Calculated properties

trigonal SrCoAsO₆ (P312, trigonal) / r²SCAN+U / average Bader charge of Sr 1.72 e / average Bader charge of Co 1.79 e / average Bader charge of As 2.88 e / average Bader charge of O -1.06 e
triclinic Y[B(OH)₄](SO₄)·2H₂O (P1̄, triclinic) / r²SCAN+rVV10 / average Bader charge of Y 2.38 e / average Bader charge of H 0.64 e / average Bader charge of B 2.44 e / average Bader charge of S 4.12 e / average Bader charge of O -1.40 e
Y2Ni4ZnP3 (P-4m2) / r2SCAN meta-GGA / average Bader charge of Y 1.75 e / average Bader charge of Ni -0.23 e / average Bader charge of Zn 0.11 e / average Bader charge of P -0.90 e
Ca5Mg4Ga (P4/mmm) / r2SCAN meta-GGA / average Bader charge of Ca 1.22 e / average Bader charge of Mg -1.10 e / average Bader charge of Ga -1.71 e